DFT results

NaLiYb2F8 (Cmcm) / r2SCAN / nearest neighbours (Li–F): 1.87 Å / nearest neighbours (Yb–F): 2.17 Å / nearest neighbours (Na–F): 2.20 Å
Ba3Au4Sb4 (C2/m) / r2SCAN+rVV10 / nearest neighbours (Au–Sb): 2.70 Å / nearest neighbours (Ba–Au): 3.33 Å
RaSr5Se6 (C2/m) / r2SCAN+rVV10 / nearest neighbours (Sr–Se): 3.06 Å / nearest neighbours (Ra–Se): 3.28 Å
NbV3Mn4 (Pmmm) / r2SCAN / nearest neighbours (V–Mn): 2.56 Å / nearest neighbours (Nb–Mn): 2.61 Å
Rh2SnGe (P21/c) / r2SCAN / nearest neighbours (Rh–Ge): 2.45 Å / nearest neighbours (Rh–Sn): 2.68 Å
ZrSb (Cmcm) / r2SCAN / nearest neighbours (Zr–Sb): 2.85 Å
Sr3Ni4Ge4 (I-43m) / r2SCAN / nearest neighbours (Ni–Ge): 2.38 Å / nearest neighbours (Sr–Ge): 3.07 Å
Cs2HgGeCl6 (Fm-3m) / r2SCAN+rVV10 / nearest neighbours (Ge–Cl): 2.60 Å / nearest neighbours (Hg–Cl): 2.66 Å / nearest neighbours (Cs–Cl): 3.72 Å
RbKMnCl6 (P312) / r2SCAN+U+rVV10 / nearest neighbours (Mn–Cl): 2.29 Å / nearest neighbours (K–Cl): 3.05 Å / nearest neighbours (Rb–Cl): 3.26 Å
CoIr3Ga4 (I4/mmm) / r2SCAN / nearest neighbours (Co–Ga): 2.57 Å / nearest neighbours (Ir–Ga): 2.57 Å
KVHSe2O7 (P21/m) / r2SCAN+U / nearest neighbours (H–O): 1.20 Å / nearest neighbours (V–O): 1.62 Å / nearest neighbours (Se–O): 1.71 Å / nearest neighbours (K–O): 2.77 Å
C6H18ClN3O7S (P31c) / r2SCAN+rVV10 / nearest neighbours (H–O): 0.98 Å / nearest neighbours (H–N): 1.03 Å / nearest neighbours (C–H): 1.09 Å / nearest neighbours (O–S): 1.48 Å / nearest neighbours (H–Cl): 2.11 Å
Ta5Mo4Co (P4/mmm) / r2SCAN / nearest neighbours (Ta–Co): 2.72 Å / nearest neighbours (Ta–Mo): 2.75 Å
La4Cu3O4Se4 (I-42m) / r2SCAN / nearest neighbours (La–O): 2.37 Å / nearest neighbours (Cu–Se): 2.46 Å
BaSm2S4 (Pnma) / r2SCAN+rVV10 / nearest neighbours (Sm–S): 2.75 Å / nearest neighbours (Ba–S): 3.20 Å
La4InBiO (Cmcm) / r2SCAN+rVV10 / nearest neighbours (La–O): 2.35 Å / nearest neighbours (La–In): 3.26 Å / nearest neighbours (La–Bi): 3.42 Å
Rh4SnAs3 (Pm) / r2SCAN / nearest neighbours (Rh–As): 2.40 Å / nearest neighbours (Rh–Sn): 2.61 Å
Sc2CrSbO8 (Cmmm) / r2SCAN+U / nearest neighbours (Cr–O): 1.78 Å / nearest neighbours (Sb–O): 1.94 Å / nearest neighbours (Sc–O): 2.03 Å
Hf2Cu2GeSiAs2 (P-4m2) / r2SCAN / nearest neighbours (Cu–As): 2.51 Å / nearest neighbours (Ge–Si): 2.58 Å / nearest neighbours (Hf–As): 2.76 Å
Cs2BaPbBr6 (P21/c) / r2SCAN+rVV10 / nearest neighbours (Pb–Br): 3.00 Å / nearest neighbours (Ba–Br): 3.16 Å / nearest neighbours (Cs–Br): 3.59 Å
Y4SiSe2S (P2/m) / r2SCAN / nearest neighbours (Y–Si): 2.78 Å / nearest neighbours (Y–S): 2.81 Å / nearest neighbours (Y–Se): 2.92 Å
KNa2SbI6 (R3) / r2SCAN+rVV10 / nearest neighbours (Sb–I): 3.01 Å / nearest neighbours (Na–I): 3.14 Å / nearest neighbours (K–I): 3.39 Å
PdSe6Cl2 (P21/c) / r2SCAN+rVV10 / nearest neighbours (Pd–Cl): 2.31 Å / nearest neighbours (Se–Se): 2.33 Å
Cu2AgZn2 (P4/mbm) / r2SCAN / nearest neighbours (Cu–Zn): 2.46 Å / nearest neighbours (Ag–Ag): 2.74 Å